Computed values

Q: What does HSE06+D3(BJ) give for MgAl₂SiO₆ (P-3m1)?
A: The computed direct gap E_g,dir is 3.242 eV and the median optical transition energy is 14.20 eV.

Q: What does ωB97X give for Mg₂Hg₄SSe₅ (P3m1) (-1% (0001) biaxial strain)?
A: The computed band-gap energy is 4.49 eV.

Task: estimate the hybrid DFT (HSE06) result for Fe₅Ni₆Al (Immm) (+1.5% uniaxial deformation along [001], cell otherwise fixed).
Answer: computed band-gap energy 0.00 eV

Q: What does hybrid DFT (HSE06) give for Sr₂Pd₄As₃Sb (P-4m2)?
A: The electronic density of states near the Fermi level (within about 0.2 eV) is 0.371 states/eV per atom.

Task: estimate the PET-OMat-S (machine-learned potential) result for YbAu₂ (Fd-3m).
Answer: E_form -0.57 eV atom⁻¹

Task: estimate the HSE06+D3 result for CTe2 (Pbcn) (at 0.5 GPa).
Answer: computed direct gap E_g,dir 1.353 eV

Q: What does DFT-PBEsol give for PbSnO3 (Fd-3m) (at 6 GPa)?
A: The electronic density of states near the Fermi level (within about 0.4 eV) is 0.531 states/eV per atom.

Task: estimate the EAM (force field) result for Ti₂Cu (Fd-3m).
Answer: mean atomic volume 15.9 Å³ per atom

Q: What does G0W0+BSE give for Zr3TiO8 (P-43m) (at 5 GPa)?
A: The exciton binding energy (lowest direct state) is 0.574 eV, the energy of the first bright exciton is 4.904 eV and the refractive index at λ = 589 nm from the Bethe–Salpeter equation is 2.331.

Q: What does HSE12s give for Hf₁₁Mo (Immm)?
A: The mean atomic volume is 22.3 Å³ per atom.

Q: What does hybrid DFT (HSE06) give for AlBiSe (Cmc21)?
A: The computed band-gap energy is 0.00 eV.

Task: estimate the LDA+U result for MnSb₄Se₇ (C2/m) (all spins aligned parallel).
Answer: mean atomic volume 25.0 Å³ per atom